Computed values

Q: What does ωB97M-V//r2SCAN+rVV10 give for (2,4-dimethylpentadienyl)(ethylcyclopentadienyl)ruthenium adsorbed on a-Si₃N₄ with 4.3 NH₂/nm² and 4.3 NH/nm² (slab cell with a surface area of 1.16 nm²) (remark: not checked against measurements; one patch of a glass that a learned potential made; the slab has a lower form)?
A: The E_ads of the molecule (negative = bound) is -1.10 eV.

Q: What does rev-vdW-DF2//r2SCAN+rVV10 give for MoCl5 adsorbed on a full inhibitor layer of butanethiol (bound by BuSH → C4H9S* + ½ H2; 5.7 per nm²) on Ru(0001) (clean surface) (slab cell with a surface area of 1.57 nm²) (remark: not checked against measurements; the adsorbed precursor is ionized, so this holds only at about one per cell)?
A: The E_ads of the molecule (negative = bound) is -1.33 eV.

Task: estimate the optB88-vdW//r2SCAN+rVV10 result for HfCl4 adsorbed on a full inhibitor layer of butanethiol (bound by BuSH + OH* → C4H9S* + H2O; 3.3 per nm²) on amorphous HfO₂ surface with an OH density of 6.7 nm⁻² (slab cell with a surface area of 1.19 nm²) (remark: not checked against measurements; includes a rearrangement of the surface; one patch of a glass that a learned potential made).
Answer: E_ads of the molecule (negative = bound) -1.50 eV

Task: estimate the rev-vdW-DF2//r2SCAN+rVV10 result for MoO2Cl2 adsorbed on wurtzite CoO(0001) with 5.7 bridging OH per nm² (a model of native cobalt oxide) (slab cell with a surface area of 1.40 nm²) (remark: not checked against measurements; includes a rearrangement of the surface; this method nearly closes the oxide's gap).
Answer: E_ads of the molecule (negative = bound) -2.64 eV

Q: What does optB88-vdW//r2SCAN+rVV10 give for tricarbonyl(trimethylenemethane)ruthenium adsorbed on a full inhibitor layer of ethanol (bound by EtOH + OH* → C2H5O* + H2O; 5.4 per nm²) on amorphous Al2O3 with 7.2 OH per nm² (1.11 nm² cell) (remark: not checked against measurements; one patch of a glass that a learned potential made; the slab has a lower form)?
A: The E_ads of the molecule (negative = bound) is -0.75 eV.

Task: estimate the r2SCAN+rVV10 result for MoCl5 adsorbed on a full inhibitor layer of hexanethiol (bound by HexSH → C6H13* + S* + ½ H2; 2.6 per nm²) on bare Mo(110) (1.54 nm² cell) (remark: not checked against measurements; the adsorbed precursor is ionized, so this holds only at about one per cell).
Answer: E_ads of the molecule (negative = bound) -2.01 eV

Task: estimate the optB88-vdW//r2SCAN+rVV10 result for MoOF4 adsorbed on clean TiN(100) surface (slab cell with a surface area of 1.16 nm²) (remark: not checked against measurements).
Answer: E_ads of the molecule (negative = bound) -4.47 eV

Q: What does HSE06-D3(BJ)//r2SCAN+rVV10 give for tricarbonyl(trimethylenemethane)ruthenium adsorbed on a full inhibitor layer of (dimethylamino)trimethylsilane (bound by SiMe3(NMe2) + H* → SiC3H9* + C2H7N; 2.7 per nm²), less one molecule per cell, on amorphous WO₃ with 4.1 OH/nm² (model of the native oxide on W) (slab cell with a surface area of 1.46 nm²) (remark: not checked against measurements; one patch of a glass that a learned potential made)?
A: The E_ads of the molecule (negative = bound) is -0.82 eV.

Q: What does r2SCAN+rVV10 give for tricarbonyl(trimethylenemethane)ruthenium adsorbed on a full inhibitor layer of ethanethiol (bound by EtSH → C2H5S* + ½ H2; 6.1 per nm²) on Cu(111) (clean surface) (slab cell with a surface area of 1.48 nm²) (remark: not checked against measurements)?
A: The E_ads of the molecule (negative = bound) is -0.33 eV.

Task: estimate the HSE06-D3(BJ)//r2SCAN+rVV10 result for BCl3 adsorbed on Si0.5Ge0.5(100)-(2×1), with one Cl on each dimer atom (1.22 nm² cell) (remark: not checked against measurements; one random arrangement of the alloy).
Answer: E_ads of the molecule (negative = bound) -0.31 eV

Task: estimate the r2SCAN+rVV10 result for SiH4 adsorbed on Si(110), with one H on each top Si atom (1.25 nm² cell) (remark: not checked against measurements).
Answer: E_ads of the molecule (negative = bound) -0.15 eV

Q: What does HSE06-D3(BJ)//r2SCAN+rVV10 give for HfI4 adsorbed on methylated amorphous SiO2 (a model of SiOCH), with 2.8 Si-CH3 and 1.4 OH per nm² (1.45 nm² cell) (remark: not checked against measurements; one patch of a glass that a learned potential made; the slab may have a lower form)?
A: The E_ads of the molecule (negative = bound) is -1.27 eV.

Q: What does r2SCAN+rVV10 give for butanethiol adsorbed on W(110) (clean surface) (slab cell with a surface area of 1.13 nm²)?
A: The E_ads of the molecule (negative = bound) is -2.16 eV.

Task: estimate the HSE06-D3(BJ)//r2SCAN+rVV10 result for tetrakis(dimethylamido)hafnium adsorbed on a full inhibitor layer of (dimethylamino)trimethylsilane (bound by SiMe3(NMe2) + H* → SiC3H9* + C2H7N; 3.0 per nm²), less one molecule per cell, on hydroxylated monoclinic ZrO₂(1̄11) with 4.5 bridging OH nm⁻² (slab cell with a surface area of 1.33 nm²) (remark: not checked against measurements; includes a rearrangement of the surface).
Answer: E_ads of the molecule (negative = bound) -1.02 eV

Q: What does optB88-vdW//r2SCAN+rVV10 give for tetrakis(dimethylamido)hafnium adsorbed on a full inhibitor layer of bis(dimethylamino)dimethylsilane (bound by SiMe2(NMe2)2 → SiC4H12N* + C2H6N*; 1.3 per nm²) on clean (001) surface of C54-TiSi₂ (slab cell with a surface area of 1.57 nm²) (remark: not checked against measurements; the slab has a lower form)?
A: The E_ads of the molecule (negative = bound) is -0.89 eV.